Simulation summary

Formula	Space group	System	Theory	Remark	Result
Ge₃NZr₅	P6₃/mcm, no. 193	hafnium-for-zirconium substitution (Hf_Zr) (8-fold site), 5% Hf	HSE06	-	DOS near E_F (about ±0.4 eV) 0.344 states/eV per atom
AuMn₂N	R-3m, no. 166	-	WC	-	magnetic moment per atom 1.15 μ_B/atom
Li₂N₂U	P-3m1, no. 164	(11-20)-oriented surface, 5.2 Å film	PBEsol	-	electron work function 3.01 eV
Ba₃F₃N	P2₁/m, no. 11	(010)-oriented surface, 8.0 Å film	r²SCAN	-	VBM depth below vacuum 2.06 eV
PdRh₂Zn₃	P4/mmm, no. 123	(101)-oriented surface, 11.3 Å film	HSE06	-	theoretical band gap 0.00 eV
Cl₆NbRb	R-3m, no. 166	(11-20)-oriented surface, 4.8 Å film	r²SCAN+rVV10	-	γ_surf 0.12 J m⁻²
DyMoB4	Pbam	(010) surface, 11.6 Å film	PBEsol	-	γ_surf 2.88 J m⁻²
O₃SiSr	Pna2₁, no. 33	antimony-for-silicon substitution (Sb_Si), 1 in 8	DD-PBE0	doubtful	theoretical largest energy gap near the Fermi level 4.262 eV
HgO₄Zn₃	Pmn2₁, no. 31	fluorine-for-oxygen substitution (F_O) (site 2 of 3), 1 in 16	HSE06	doubtful: it includes the strain energy of another functional's geometry	energy of substitution -0.81 eV
Ba₂S₄V	I4/mmm, no. 139	indium-for-vanadium substitution (In_V), 1 in 5	PBEsol+DMFT	-	largest long-lived d-shell local moment in the paramagnetic state 0.729 μB; largest instantaneous d-shell magnetic moment 1.843 μB
CSb₂Ti₄	I4/mmm, no. 139	(001)-oriented surface, 7.0 Å film	HSE06	-	theoretical band gap 0.00 eV
AgGaInLa	F-43m, no. 216	cadmium-for-indium substitution (Cd_In), 25% Cd	HSE06	-	theoretical energy gap between occupied and unoccupied states 0.000 eV; largest atomic spin magnetic moment 0.154 μB
FeIO₆Rb	P312, no. 149	-	PBEsol	-	minimum optical phonon frequency ω_min at the Γ point (imaginary modes negative) 68.56 cm^-1
C₈Si₇Sn	C2, no. 5	germanium-for-carbon substitution (Ge_C) (site 1 of 4), 1 in 24	DD-PBE0	-	theoretical largest energy gap near the Fermi level 1.731 eV; theoretical energy gap between occupied and unoccupied states 1.731 eV
SrAu4ZnIn	I-4m2	(100) surface, 7.1 Å film	LDA	doubtful	DOS near E_F (about ±0.2 eV) 0.293 states/eV per atom
C₅Ta₃W₂	Immm, no. 71	(001)-oriented surface, 15.5 Å film	HSE06	-	DOS near E_F (about ±0.2 eV) 0.298 states/eV per atom